{"formula": "single gas-phase pair of neutral O and Ti atoms", "case": "lowest electronic state found, relative to the separate atoms", "xc": "scalar-relativistic CCSD(T)", "remark": "not checked against measurements", "interaction energy ΔE_int at 0.4 Å [eV]": 788.6, "interaction energy ΔE_int at 0.45 Å [eV]": 583.4, "interaction energy ΔE_int at 0.5 Å [eV]": 429.2, "interaction energy ΔE_int at 0.6 Å [eV]": 228.6, "interaction energy ΔE_int at 0.7 Å [eV]": 122.2, "interaction energy ΔE_int at 0.8 Å [eV]": 65.89}
{"formula": "single gas-phase pair of neutral F and Hf atoms", "case": "lowest electronic state found, relative to the separate atoms", "xc": "scalar-relativistic PBE0", "remark": "not checked against measurements; lacks spin-orbit coupling, which matters here", "interaction energy ΔE_int at 0.8 Å [eV]": 159.7, "interaction energy ΔE_int at 0.9 Å [eV]": 92.69, "interaction energy ΔE_int at 1 Å [eV]": 54.24, "interaction energy ΔE_int at 1.1 Å [eV]": 30.61, "interaction energy ΔE_int at 1.2 Å [eV]": 15.72, "interaction energy ΔE_int at 1.3 Å [eV]": 6.241}
{"formula": "single gas-phase pair of neutral Li and Co atoms", "case": "lowest electronic state found, relative to the separate atoms", "xc": "scalar-relativistic CCSD(T)", "remark": "not checked against measurements", "interaction energy ΔE_int at 1.4 Å [eV]": 2.187, "interaction energy ΔE_int at 1.5 Å [eV]": 1.258, "interaction energy ΔE_int at 1.6 Å [eV]": 0.543, "interaction energy ΔE_int at 1.8 Å [eV]": -0.415, "interaction energy ΔE_int at 2 Å [eV]": -0.913}
{"formula": "single gas-phase pair of neutral B and Os atoms", "case": "lowest electronic state found, relative to the separate atoms", "xc": "scalar-relativistic LDA", "remark": "not checked against measurements; lacks spin-orbit coupling, which matters here", "interaction energy ΔE_int at 1.3 Å [eV]": 1.465, "interaction energy ΔE_int at 1.4 Å [eV]": -2.279, "interaction energy ΔE_int at 1.5 Å [eV]": -4.484}
{"formula": "single gas-phase pair of neutral S and Ag atoms", "case": "lowest electronic state found, relative to the separate atoms", "xc": "scalar-relativistic CCSD(T)", "remark": "not checked against measurements", "interaction energy ΔE_int at 0.25 Å [eV]": 8060.4, "interaction energy ΔE_int at 0.3 Å [eV]": 5360.3, "interaction energy ΔE_int at 0.35 Å [eV]": 3719.0, "interaction energy ΔE_int at 0.4 Å [eV]": 2598.7, "interaction energy ΔE_int at 0.45 Å [eV]": 1863.3, "interaction energy ΔE_int at 0.5 Å [eV]": 1372.9}
{"formula": "single gas-phase pair of neutral N and Zn atoms", "case": "lowest electronic state found, relative to the separate atoms", "xc": "scalar-relativistic LDA", "remark": "not checked against measurements", "interaction energy ΔE_int at 0.4 Å [eV]": 836.8, "interaction energy ΔE_int at 0.45 Å [eV]": 584.8, "interaction energy ΔE_int at 0.5 Å [eV]": 415.1, "interaction energy ΔE_int at 0.6 Å [eV]": 221.3, "interaction energy ΔE_int at 0.7 Å [eV]": 126.2, "interaction energy ΔE_int at 0.8 Å [eV]": 75.32}
{"formula": "single gas-phase pair of neutral N and Au atoms", "case": "lowest electronic state found, relative to the separate atoms", "xc": "scalar-relativistic PBE0", "remark": "not checked against measurements", "interaction energy ΔE_int at 1.1 Å [eV]": 30.52, "interaction energy ΔE_int at 1.2 Å [eV]": 17.01, "interaction energy ΔE_int at 1.3 Å [eV]": 8.738, "interaction energy ΔE_int at 1.4 Å [eV]": 3.774, "interaction energy ΔE_int at 1.5 Å [eV]": 0.888, "interaction energy ΔE_int at 1.6 Å [eV]": -0.707}
{"formula": "single gas-phase pair of neutral B and Zn atoms", "case": "lowest electronic state found, relative to the separate atoms", "xc": "scalar-relativistic ωB97M-V", "remark": "not checked against measurements", "interaction energy ΔE_int at 0.8 Å [eV]": 62.29, "interaction energy ΔE_int at 0.9 Å [eV]": 39.58, "interaction energy ΔE_int at 1 Å [eV]": 25.91, "interaction energy ΔE_int at 1.1 Å [eV]": 17.14, "interaction energy ΔE_int at 1.2 Å [eV]": 11.31, "interaction energy ΔE_int at 1.3 Å [eV]": 7.398}
{"formula": "single gas-phase pair of neutral Ne and Ge atoms", "case": "lowest electronic state found, relative to the separate atoms", "xc": "scalar-relativistic Hartree-Fock", "remark": "not checked against measurements", "interaction energy ΔE_int at 1.6 Å [eV]": 3.690, "interaction energy ΔE_int at 1.8 Å [eV]": 1.856, "interaction energy ΔE_int at 2 Å [eV]": 0.970, "interaction energy ΔE_int at 2.2 Å [eV]": 0.512, "interaction energy ΔE_int at 2.4 Å [eV]": 0.268, "interaction energy ΔE_int at 2.6 Å [eV]": 0.139}
{"formula": "an isolated pair of neutral Ga and Pb atoms", "case": "lowest electronic state found, relative to the separate atoms", "xc": "scalar-relativistic MP2", "remark": "not checked against measurements", "interaction energy ΔE_int at 0.8 Å [eV]": 556.1, "interaction energy ΔE_int at 0.9 Å [eV]": 343.7, "interaction energy ΔE_int at 1 Å [eV]": 214.0}
{"formula": "an isolated pair of neutral Ca and Sc atoms", "case": "lowest electronic state found, relative to the separate atoms", "xc": "scalar-relativistic ωB97M-V", "remark": "not checked against measurements", "interaction energy ΔE_int at 1.1 Å [eV]": 59.48, "interaction energy ΔE_int at 1.2 Å [eV]": 41.04, "interaction energy ΔE_int at 1.3 Å [eV]": 28.56, "interaction energy ΔE_int at 1.4 Å [eV]": 19.92, "interaction energy ΔE_int at 1.5 Å [eV]": 13.93, "interaction energy ΔE_int at 1.6 Å [eV]": 9.838}
{"formula": "an isolated pair of neutral Ni and Cd atoms", "case": "lowest electronic state found, relative to the separate atoms", "xc": "scalar-relativistic PBE0", "remark": "not checked against measurements", "interaction energy ΔE_int at 0.3 Å [eV]": 8458.2, "interaction energy ΔE_int at 0.35 Å [eV]": 5688.4, "interaction energy ΔE_int at 0.4 Å [eV]": 3953.7, "interaction energy ΔE_int at 0.45 Å [eV]": 2849.5, "interaction energy ΔE_int at 0.5 Å [eV]": 2065.5, "interaction energy ΔE_int at 0.6 Å [eV]": 1081.2}
{"formula": "single gas-phase pair of neutral Nb and Cs atoms", "case": "lowest electronic state found, relative to the separate atoms", "xc": "scalar-relativistic PBE0", "remark": "not checked against measurements", "interaction energy ΔE_int at 1.4 Å [eV]": 59.36, "interaction energy ΔE_int at 1.5 Å [eV]": 39.99, "interaction energy ΔE_int at 1.6 Å [eV]": 26.90, "interaction energy ΔE_int at 1.8 Å [eV]": 11.91, "interaction energy ΔE_int at 2 Å [eV]": 4.966, "interaction energy ΔE_int at 2.2 Å [eV]": 1.915}
{"formula": "single gas-phase pair of neutral H and Ga atoms", "case": "lowest electronic state found, relative to the separate atoms", "xc": "scalar-relativistic PBE0", "remark": "not checked against measurements", "interaction energy ΔE_int at 0.25 Å [eV]": 414.1, "interaction energy ΔE_int at 0.3 Å [eV]": 267.1, "interaction energy ΔE_int at 0.35 Å [eV]": 179.9, "interaction energy ΔE_int at 0.4 Å [eV]": 126.1, "interaction energy ΔE_int at 0.45 Å [eV]": 91.45, "interaction energy ΔE_int at 0.5 Å [eV]": 68.20}
{"formula": "single gas-phase pair of neutral Mg and Zn atoms", "case": "lowest electronic state found, relative to the separate atoms", "xc": "scalar-relativistic LDA", "remark": "not checked against measurements", "interaction energy ΔE_int at 3 Å [eV]": -0.206}
{"formula": "an isolated pair of neutral N and Nb atoms", "case": "lowest electronic state found, relative to the separate atoms", "xc": "scalar-relativistic PBE0", "remark": "not checked against measurements", "interaction energy ΔE_int at 0.45 Å [eV]": 813.4, "interaction energy ΔE_int at 0.5 Å [eV]": 604.3, "interaction energy ΔE_int at 0.6 Å [eV]": 347.1, "interaction energy ΔE_int at 0.7 Å [eV]": 199.8, "interaction energy ΔE_int at 0.8 Å [eV]": 112.3, "interaction energy ΔE_int at 0.9 Å [eV]": 61.40}
{"formula": "an isolated pair of neutral S and I atoms", "case": "lowest electronic state found, relative to the separate atoms", "xc": "scalar-relativistic PBE0", "remark": "not checked against measurements", "interaction energy ΔE_int at 2 Å [eV]": -1.342, "interaction energy ΔE_int at 2.2 Å [eV]": -2.419}
{"formula": "single gas-phase pair of neutral S and Kr atoms", "case": "lowest electronic state found, relative to the separate atoms", "xc": "scalar-relativistic r²SCAN", "remark": "not checked against measurements", "interaction energy ΔE_int at 0.2 Å [eV]": 10713.3, "interaction energy ΔE_int at 0.25 Å [eV]": 6581.4, "interaction energy ΔE_int at 0.3 Å [eV]": 4278.7, "interaction energy ΔE_int at 0.35 Å [eV]": 2937.0, "interaction energy ΔE_int at 0.4 Å [eV]": 2113.4, "interaction energy ΔE_int at 0.45 Å [eV]": 1564.7}
{"formula": "single gas-phase pair of neutral Fe and Cd atoms", "case": "lowest electronic state found, relative to the separate atoms", "xc": "scalar-relativistic LDA", "remark": "not checked against measurements", "interaction energy ΔE_int at 1.3 Å [eV]": 38.29, "interaction energy ΔE_int at 1.4 Å [eV]": 25.14, "interaction energy ΔE_int at 1.5 Å [eV]": 16.16, "interaction energy ΔE_int at 1.6 Å [eV]": 10.34, "interaction energy ΔE_int at 1.8 Å [eV]": 3.825, "interaction energy ΔE_int at 2 Å [eV]": 0.890}
{"formula": "single gas-phase pair of neutral Rh and Hg atoms", "case": "lowest electronic state found, relative to the separate atoms", "xc": "scalar-relativistic ωB97M-V", "remark": "not checked against measurements", "interaction energy ΔE_int at 2.6 Å [eV]": -0.759}
{"formula": "an isolated pair of neutral Zn and Re atoms", "case": "lowest electronic state found, relative to the separate atoms", "xc": "scalar-relativistic ωB97M-V", "remark": "not checked against measurements", "interaction energy ΔE_int at 0.8 Å [eV]": 442.3, "interaction energy ΔE_int at 0.9 Å [eV]": 265.2}
{"formula": "single gas-phase pair of neutral He and Lu atoms", "case": "lowest electronic state found, relative to the separate atoms", "xc": "scalar-relativistic r²SCAN", "remark": "not checked against measurements", "interaction energy ΔE_int at 2.4 Å [eV]": 0.275, "interaction energy ΔE_int at 2.6 Å [eV]": 0.197, "interaction energy ΔE_int at 2.8 Å [eV]": 0.140, "interaction energy ΔE_int at 3 Å [eV]": 0.098, "interaction energy ΔE_int at 3.25 Å [eV]": 0.062}
{"formula": "single gas-phase pair of neutral Be and Re atoms", "case": "lowest electronic state found, relative to the separate atoms", "xc": "scalar-relativistic LDA", "remark": "not checked against measurements; lacks spin-orbit coupling, which matters here", "interaction energy ΔE_int at 0.7 Å [eV]": 156.4, "interaction energy ΔE_int at 0.8 Å [eV]": 93.19, "interaction energy ΔE_int at 0.9 Å [eV]": 56.01, "interaction energy ΔE_int at 1 Å [eV]": 34.18, "interaction energy ΔE_int at 1.1 Å [eV]": 20.96, "interaction energy ΔE_int at 1.2 Å [eV]": 12.74}
{"formula": "single gas-phase pair of neutral N and Ru atoms", "case": "lowest electronic state found, relative to the separate atoms", "xc": "scalar-relativistic Hartree-Fock", "remark": "not checked against measurements", "interaction energy ΔE_int at 0.15 Å [eV]": 10111.7, "interaction energy ΔE_int at 0.2 Å [eV]": 5958.0, "interaction energy ΔE_int at 0.25 Å [eV]": 3749.3, "interaction energy ΔE_int at 0.3 Å [eV]": 2450.5, "interaction energy ΔE_int at 0.35 Å [eV]": 1663.2, "interaction energy ΔE_int at 0.4 Å [eV]": 1170.9}